Calculated properties

With r2SCAN+rVV10, we obtain for trirhenium nonaiodide (#12) an E_f of -0.06 eV atom⁻¹. Experiment gives ReI3 (phase not stated) a formation enthalpy of -10 kJ/mol (single crystal, 298 K).

Calculations on zinc nickel cyanide (#132) (spin-paired calculation) with r²SCAN yield an E_f of 0.17 eV atom⁻¹.

With r²SCAN, we obtain for Sc5GeNb18S36 (#149) an E_f of -1.53 eV atom⁻¹.

With r²SCAN, we obtain for Hf2ScBaN4 (#166) an E_f of -1.79 eV atom⁻¹.

Calculations on AlCsAs2Se5 (#1) with r²SCAN yield an E_f of -0.68 eV atom⁻¹.

Calculations on WTiO5 (#85) with r2SCAN+U+rVV10 yield an E_f of -2.57 eV atom⁻¹.

With r²SCAN, we obtain for IrRu3 (#166) an E_f of -0.01 eV atom⁻¹.

With r2SCAN+rVV10, we obtain for H12O3Cd3Cl4I6F2 (#8) an E_f of -0.94 eV atom⁻¹.

With r²SCAN, we obtain for Ir3Ca5O12 (#189) an E_f of -2.16 eV atom⁻¹.

Calculations on Mo6Cs2Se3S3 (#147) with r2SCAN+rVV10 yield an E_f of -0.91 eV atom⁻¹.

Calculations on NbKO2 (#194) with r²SCAN yield an E_f of -2.33 eV atom⁻¹.

Calculations on Al2ReW8Si6 (#107) with r²SCAN yield an E_f of -0.24 eV atom⁻¹.

Calculations on Ac2C2N (C2/m) with r2SCAN+rVV10 yield an E_f of -0.64 eV atom⁻¹.

With HSE06+D3, we obtain for Mg5SeS4 (R3m) an E_f of -1.64 eV atom⁻¹.

Calculations on ScTe2 (#164) with r2SCAN+rVV10 yield an E_f of -1.04 eV atom⁻¹.

With HSE06+D3, we obtain for Cu3AgI4 (#62) an E_f of -0.25 eV atom⁻¹.